DFT results

Be2 Ni3 Si2 [R-3m] was studied in r²SCAN, where its ΔHf equals -0.5 eV per atom.